Computed values

r2SCAN gives orthorhombic Ti6Mn5Pt in Immm a distance between the nearest titanium and manganese atoms of 2.53 Å and a distance between the nearest titanium and platinum atoms of 2.67 Å.
r2SCAN+U shifted to the HSE06 gap gives tetragonal CaCo2O4 in I4_1/a a RI at 589 nm (polarization ⊥ c) of 2.33 and a n_c(589 nm) of 2.82.
r2SCAN predicts that Mg2ZnF6 in Pnnm has an energy spacing of the two uppermost valence bands of 0.00 eV.
r2SCAN gives SrIr2GeAs in I4mm an absorptive part of the interband relative permittivity at 3 eV of 12 and an absorptive part of the interband relative permittivity at 5 eV of 7.5.
r2SCAN predicts that rhombohedral Sr2Zn12Al5 in R-3m has a Zn 3d electron count per atom (filled states) of 10, a barycentre of the filled part of the Zn 3d band referenced to the Fermi energy of -7.96 eV, an Al 3p electron count per atom (filled states) of 3.0 and a barycentre of the filled part of the Al 3p band referenced to the Fermi energy of -4.26 eV.
r2SCAN predicts that Mg3Zn2In in P4/mmm has a Zn 3d contribution to N(E_F) in states per eV per Zn atom of 0.005, an In 5s contribution to N(E_F) in states per eV per In atom of 0.12 and an In 5p contribution to N(E_F) in states per eV per In atom of 0.38.
r2SCAN predicts that orthorhombic WMnP in Pnma (remark: metallic, and in good metals electrons carry most of the heat) has a Pugh ratio (K/G) of 2.00, a longitudinal elastic wave velocity (v_l) of 5.59 km/s, a transverse elastic wave velocity v_t of 3.06 km/s, an average sound speed v_avg of 3.41 km/s, a T_Debye of 437 K and a κ_min of 1.2 W/(m·K).
r2SCAN predicts that tetragonal Zr2Rh in I4/mcm has a CIE 1976 lightness of 81, an a* of -2, a b* coordinate in CIELAB colour space of 6 and a C* of 6.
r2SCAN+U shifted to the HSE06 gap gives orthorhombic Rb2LiCrO4 in Fddd a calculated absorption onset energy minus bandgap of 0.03 eV, a direct absorption edge (α = 10 μm⁻¹) of 4.42 eV, a 589 nm absorption coefficient due to k-conserving transitions of 0.00 per μm and a theoretical maximum power conversion efficiency of a 0.5 μm thick solar cell from direct absorption of 3.5 %.
r2SCAN predicts that tetragonal Fr2RaAm2O7 in I4/mmm has an energy separation to the next valence band of the same spin of 0.00 eV.
r2SCAN+rVV10 shifted to the HSE06 gap predicts that triclinic C12H15Cl2CoN4O in P-1 has a n(589 nm) at 22° from c of 1.75, a refractive index at 589 nm in a direction 38° from the b axis of 1.92 and a 589 nm refractive index along an indicatrix axis inclined at 30° to a of 1.94.
r2SCAN gives tetragonal Ca4Al6CrO16 in I-4 a ΔE_f of -3.13 eV/atom.
r2SCAN gives hexagonal ScPd2Ga in P6_3/mmc an average atomic basin volume of scandium from Bader analysis of 11.1 Å3, an average atomic basin volume of palladium from Bader analysis of 20.7 Å3 and an average atomic basin volume of gallium from Bader analysis of 15.4 Å3.
r2SCAN predicts that monoclinic K2Li2ThS4 in C2/m has a calculated lowest direct bandgap including spin-orbit interaction of 3.05 eV.
r2SCAN+rVV10 gives Fr2AgPS4 in P-1 an average atomic basin volume of francium from Bader analysis of 41.5 Å3, an average atomic basin volume of silver from Bader analysis of 22.1 Å3, an average atomic basin volume of phosphorus from Bader analysis of 10.4 Å3 and an average atomic basin volume of sulfur from Bader analysis of 30.8 Å3.
r2SCAN predicts that rhombohedral BaPd6Al12 in R-3m has a Ba 5d contribution to N(E_F) in states per eV per Ba atom of 0.33, a Pd 4d contribution to N(E_F) in states per eV per Pd atom of 0.12 and an Al 3p contribution to N(E_F) in states per eV per Al atom of 0.22.